| Compound | Space group | Case | Method | Remark | Result |
|---|---|---|---|---|---|
| β-Si3N4(0001) surface with 6.0 NH2/nm² and 6.0 NH/nm² | - | reaction N-H* + SiH2(NEt2)2 → N-SiH(NEt2)2* + H2 (first ligand exchange), lateral cell size 1.50 nm² | r2SCAN+rVV10 | this method missed its lab check on barriers | activation barrier (from the adsorbed state) 1.42 eV; transition-state energy (relative to the separated reactants) 0.70 eV; reverse barrier (from the adsorbed products) 1.72 eV; overall barrier (largest rise from any state to a later one, desorption included) 1.42 eV |
| OH-terminated amorphous SiO2 (4.1 OH nm⁻²) | - | reaction O-H* + MoO2Cl2 → O-MoO2Cl* + HCl at a full inhibitor layer of ethanol (bound by EtOH + OH* → C2H5O* + H2O; 3.4 per nm²), less one molecule per cell,, at a gas pressure of 10 Pa, in a 1.45 nm² simulation cell | transition-state theory on optB88-vdW//r2SCAN+rVV10 | not checked against measurements; one patch of a glass that a learned potential made; the slab has a lower form; with estimated vibrations | log10 of the net rate per site in s⁻¹, ignoring competing reactions (250 °C) 0.3; log10 of the net rate per site in s⁻¹, ignoring competing reactions (400 °C) 0.2; log10 of the net rate per site in s⁻¹, ignoring competing reactions (550 °C) 0.1 |
| the aqueous cleavage of the Si-N bond of Si(NH2)2(OH)-NHSiH3 (a cluster model of silicon nitride) by acid hydrolysis with H3O⁺ | - | no further explicit waters, etchant at 1 mol/L, associative path | ωB97M-V/C-PCM//B3LYP-D4 | this method missed its lab check; the change with temperature is unreliable; probably overstates the barrier, as another protonated group would leave first; with so few waters the separated reactants lie too high, so the etchant seems too reactive; ωB97M-V's Si-N barriers are far below those from measured etch rates | log10 of the Eyring rate per bond in s⁻¹ (80 °C, 1 mol/L of etchant) -4.9; log10 of the Eyring rate per bond in s⁻¹ (160 °C, 1 mol/L of etchant) -1.7 |
| wurtzite AlN containing 25 at.% lanthanum relative to total cations | - | stress-free, Al36La12N48 SQS supercell, one configuration | r2SCAN | the same calculation in HSE06 missed its lab check | theoretical band gap (counting any defect levels) 2.36 eV |
| amorphous InGaZnO4 of low density (5.24 g/cm³) | - | In atom (with a share of the trapped electrons; neighbours O at 2.13, 2.14 and 2.15 Å; nearest metal Ga at 2.64 Å; 2.62 Å from the defect) at interstitial H (charge -1; as a hydroxyl; nearest metals Zn at 2.5 Å, Ga at 2.5 Å, In at 2.6 Å, In at 2.7 Å and Zn at 3.0 Å) | LAK on r2SCAN geometries | such values missed their lab check, which had only other elements; a learned potential made the glass; metals trap two of the electrons, and in HSE06 such forms are almost never as stable as charge +1; includes a lasting rearrangement of the glass; the sign means little, as η is near 1 | quadrupole coupling C_Q of ¹¹⁵In -260 MHz; field-gradient asymmetry η 0.99 |
| InGaZnO4 (R3m) with Be on 6.25% of the Zn sites (7.7×10²⁰ cm⁻³) | - | crystal with Ga and Zn in separate layers, periodic array of neutral dopants, at the undoped r2SCAN lattice, no spin-orbit coupling | r2SCAN | not checked against measurements | dopant scattering potential for electrons (rms matrix element times cell volume, between states 0.60 Å⁻¹ apart and 1.09 eV from the band edge) 18 eV Å³ |
| isolated Cu atom dissolved in a-SiOₓ of composition x = 1.5 | - | q = 0, ensemble mean over amorphous models, lowest-energy site in each | r2SCAN | not checked against measurements; the glass is a bond-switching model; the glass settled further in some cells | solution energy (against bulk Cu) 2.39 eV; solution energy (against a free Cu atom) -1.51 eV |
| gas-phase F-loss channel [CH2FCHF]⁺ → [CH2FCH]⁺ (isomerized) + F | - | parent molecule: 1,2-difluoroethyl radical | ωB97M-V//ωB97X-D3(BJ) | not checked against measurements | dissociation energy at 0 K 3.66 eV |
| a-InGaZnO (In:Ga:Zn = 2:3:1) | - | O atom (bonded to 2 In and 1 Ga at 1.85 to 2.10 Å), pristine structure from quench run 1 | r2SCAN with semicore states | such values missed their lab check; a learned potential made the glass | quadrupole coupling C_Q of ¹⁷O 6.12 MHz |
| gaseous AsCl2(NEt2) | - | name: dichloro(diethylamino)arsine | ωB97M-V without VV10//ωB97X-D3(BJ) | not checked against measurements | mean static electronic polarizability 17.6 Å³ |
| 4H-SiC | P63mc | interstitial Ag, net spin 1 μB at charge 0 and 0 μB at charge -1, in a metastable form at charge 0 | DD-r2SCAN | one charge is never the lowest (negative U); such values missed their lab check | vertical emission energy if radiative (electron capture at charge 0) 0.80 eV; vertical photoionization energy (electron release from charge -1) 1.69 eV; vertical emission energy if radiative (hole capture at charge -1) 1.81 eV; vertical photoionization energy (hole release from charge 0) 2.71 eV |
| Rh | Fm-3m | in compression along [111], other stresses relaxed | r2SCAN | run without spin, though a magnetic state lies lower at the highest stress; past the first instability in r2SCAN | distance between the Rh-Rh neighbours that the load stretches most (at 17% compressive strain) 2.948 Å; distance between the Rh-Rh neighbours that the load stretches most (at 18% compressive strain) 3.007 Å |
| clean W(110) surface | - | reaction [C5H7O2]* + HfCp(NMe2)3 → NMe2* + [C5H7O2]Hf(C5H5)(NMe2)2* (HfCp(NMe2)3 = (cyclopentadienyl)tris(dimethylamido)hafnium) at a full inhibitor layer of acetylacetone (enol) (bound by Hacac → C5H7O2* + ½ H2; 2.7 per nm²), slab cell with a surface area of 1.48 nm² | optB88-vdW//r2SCAN+rVV10 | not checked against measurements; from a constrained structure, not a true saddle | transition-state energy (relative to the separated reactants) 3.71 eV; activation barrier (from the adsorbed state) 4.68 eV |
| zinc-blende SiGe | F-43m | interstitial C, an ordered alloy, charge -1, spin 1/2, about Cs symmetry, nucleus: Ge with 4 Si at 2.37 to 2.40 Å, 3.72 Å from the atom with the most spin, mean of 2 alike | r2SCAN on HSE06 geometries | - | net spin on the atom (in its Voronoi cell) 0.026 electrons |
| diffusion of the Si vacancy along the (131) twin boundary in C54 TiSi2 | - | with a the shortest axis and c the longest | PBEsol | not checked against measurements | segregation energy from the same defect in bulk TiSi2 (negative if bound) -1.26 eV |
| gas-phase ion-pair formation e⁻ + AlMe3 → AlMe2⁺ + CH3⁻ + e⁻ | - | - | PBE0-D3(BJ)//ωB97X-D3(BJ) | not checked against measurements | thermochemical threshold energy at 0 K 9.65 eV |